Calculated properties

Within GGA-PBEsol, TiSi2O6 (C222) (at 4 GPa) is found to have a volume of 15.2 Å^3/atom.
Sr2HfTiO6 (I4/m) was studied in GGA-PBEsol, where its volume equals 12.6 Å^3/atom.